Simulation summary

r2SCAN+U run on K6Co2O5 in P42/mnm finished: electron effective mass mn* (density of states) = 0.62 m_e, Nc at 300 K = 1.2e+19 cm^-3, energy difference from the first conduction band to the next with the same spin = 0.64 eV, hole density-of-states effective mass = 30 m_e, Nv at 300 K = 4.1e+21 cm^-3, separation of the two highest valence bands in the VBM spin channel = 0.00 eV
r2SCAN run on Ce3NdSm4N8 in R-3m finished: dNN(Ce–N) = 2.51 Å, dNN(Sm–N) = 2.52 Å, dNN(Nd–N) = 2.55 Å
r2SCAN run on CaRh2PdB in P4/mmm finished: formation energy = -0.53 eV/atom
r2SCAN run on Ta3Rh7 in C2/m finished: V/N = 14.8 Å³ per atom
r2SCAN run on CuAu-ordered Ga2AsP in P-4m2 finished: electron effective mass in the ab plane = 0.41 m_e, electron effective mass along c = 0.24 m_e
r2SCAN run on Sc2NiPt3Ga2 in P3m1 finished: product of resistivity and electron mean free path along the least favourable axis = 19.6 ×10⁻¹⁶ Ω m²
r2SCAN run on α-MoSi2 in I4/mmm finished: mean atoms-in-molecules (AIM) basin volume for Mo = 14.3 Å^3, mean atoms-in-molecules (AIM) basin volume for Si = 12.9 Å^3
r2SCAN+U run on cobalt blue (CoAl2O4) finished: electron effective mass mn* (density of states) = 9.4 m_e, Nc at 300 K = 7.3e+20 cm^-3, energy difference from the first conduction band to the next with the same spin = 0.14 eV, effective mass of holes = 4.1 m_e, hole density-of-states effective mass = 7.3 m_e, Nv at 300 K = 5e+20 cm^-3
r2SCAN run on Sc6MnPd5 in Immm finished: electric field gradient Vzz at Mn = -1.13 ×10²¹ V/m², quadrupole asymmetry parameter for manganese = 0.64, magnitude of e²qQ/h at the Mn site = 8.99 MHz, frequency of the uppermost Mn NQR line = 2.52 MHz
r2SCAN run on YbPd2Si in Pnma finished: magnetisation μ0M = 0.060 T, spin polarisation at the Fermi level = -73 %
r2SCAN+U run on RbMn3(CO3)4 in R32 finished: formation energy = -1.79 eV/atom
r2SCAN run on AgMnIn4S8 in R3m finished: calculated Eg (insulating spin channel) = 0.94 eV
r2SCAN run on Fe2Ni2Pd2Pt in C2/m finished: electric field gradient Vzz at Pd = 2.06 ×10²¹ V/m², quadrupole asymmetry parameter for palladium = 0.53, magnitude of e²qQ/h at the Pd site = 32.9 MHz, frequency of the uppermost Pd NQR line = 9.41 MHz
r2SCAN run on MgIn2HfO6 in R3 finished: bulk modulus = 167 GPa
r2SCAN run on CmPN3 in P21 finished: magnetic moment per Cm site = 5.97 Bohr magnetons
r2SCAN run on RuZn3 in Pm-3m finished: shear modulus = 68.5 GPa, Young's modulus = 180 GPa, Poisson's ratio = 0.31, theoretical density = 9.24 g/cm3, bulk modulus (K) = 160 GPa, universal elastic anisotropy (AU) = 1.1
r2SCAN run on Pt5AgAs in P4/mmm finished: dNN(Pt–As) = 2.52 Å, dNN(Pt–Ag) = 2.79 Å
r2SCAN run on TaNb14Sb in P4/mmm finished: magnitude of e²qQ/h at the Sb site = 6.42 MHz, frequency of the uppermost Sb NQR line = 1.93 MHz
r2SCAN run on Mg2Pd5P in Pbam finished: product of resistivity and electron mean free path along the least favourable axis = 26.7 ×10⁻¹⁶ Ω m²
r2SCAN run on LaPtIn6 in P4/mmm finished: product of resistivity and electron mean free path along the least favourable axis = 30.1 ×10⁻¹⁶ Ω m²
r2SCAN+U run on MnNpO4(OH)2 in P-1 finished: occupation n_3d per Mn atom = 4.8, occupied Mn 3d band centre relative to the VBM = -3.51 eV, occupation n_6d per Np atom = 1.7, occupied Np 6d band centre relative to the VBM = -4.03 eV, occupation n_5f per Np atom = 3.5, occupied Np 5f band centre relative to the VBM = -2.57 eV
r2SCAN run on CeLuCu2O2Te2 in P4mm finished: electric field gradient Vzz at Lu = 26.2 ×10²¹ V/m², quadrupole asymmetry parameter for lutetium = 0.00, magnitude of e²qQ/h at the Lu site = 2209 MHz, frequency of the uppermost Lu NQR line = 473 MHz, electric field gradient Vzz at Cu = 0.74 ×10²¹ V/m², quadrupole asymmetry parameter for copper = 0.59
r2SCAN run on Y3MgAg3In2 in Amm2 (remark: metallic, and in good metals electrons carry most of the heat) finished: K/G = 2.54, P-wave velocity VP = 4.06 km/s, sound velocity vT (shear mode) = 2.06 km/s, average sound velocity = 2.31 km/s, Debye characteristic temperature = 241 K, amorphous limit of the lattice thermal conductivity = 0.56 W/mK
r2SCAN run on TiWB in Cmcm finished: shear modulus = 142 GPa, Young's modulus = 358 GPa, Poisson's ratio = 0.26, theoretical density = 11 g/cm3, bulk modulus (K) = 251 GPa, universal elastic anisotropy (AU) = 0.20
r2SCAN run on Y2Zr4Al3N3 in C2/c finished: dNN(Zr–N) = 2.23 Å, dNN(Y–N) = 2.45 Å, NN Al–Al separation = 2.88 Å
r2SCAN+rVV10 run on CaHgGa2Cl8 in R-3 finished: electric field gradient Vzz at Ca = -0.061 ×10²¹ V/m², quadrupole asymmetry parameter for calcium = 0.00, magnitude of e²qQ/h at the Ca site = 0.060 MHz, frequency of the uppermost Ca NQR line = 0.013 MHz, electric field gradient Vzz at Ga = -6.38 ×10²¹ V/m², quadrupole asymmetry parameter for gallium = 0.00
r2SCAN run on CrPt2Al4 in R-3m finished: modulus of the Cr atomic spin moment with SO coupling = 3.12 Bohr magnetons
r2SCAN run on Sr3Sn2VO9 in C2/m, 119Sn Mössbauer parameters finished: Sn isomer shift relative to CaSnO3 or SnO2 = -0.02 mm/s, quadrupole splitting ΔEQ of Sn = -0.29 mm/s, electric field gradient Vzz at Sn = 3.43 ×10²¹ V/m², quadrupole asymmetry parameter for tin = 0.13
r2SCAN+rVV10 run on C16H20N2O6 in P-1 finished: mean net atomic charge of C from Bader analysis = 0.31 e, mean net atomic charge of H from Bader analysis = 0.14 e, mean net atomic charge of O from Bader analysis = -1.06 e, mean net atomic charge of N from Bader analysis = -0.75 e
r2SCAN run on HfTi2Ga in P4/mmm finished: N_5d(EF) of Hf in states/(eV·Hf atom) = 0.71, N_3d(EF) of Ti in states/(eV·Ti atom) = 0.89, N_4s(EF) of Ga in states/(eV·Ga atom) = 0.012, N_4p(EF) of Ga in states/(eV·Ga atom) = 0.19
r2SCAN run on NiAs-type VP in P63/mmc finished: logarithmic volume derivative of the magnetic moment = 3.04, bulk modulus (K) = 112 GPa
r2SCAN run on Hf4PtAg in P4/mmm finished: reflectivity for light of wavelength 450 nm = 48 %, reflectivity for light of wavelength 550 nm = 57 %, reflectivity for light of wavelength 633 nm = 50 %, reflectivity for light of wavelength 650 nm = 49 %